[r2SCAN+U+rVV10] AgFeCl5 (C2/c): hole effective mass m_h* at 4° from [001] = 0.39 m_e, hole effective mass at 4 degrees from the direction perpendicular to the bc plane = 0.78 m_e
[r2SCAN+rVV10] Al2Te3 (aluminum telluride) (Cc): hole effective mass at 8° from the c* axis = 0.30 m_e, hole effective mass along [010] = 2.0 m_e, hole eff. mass (8° from a) = 3.8 m_e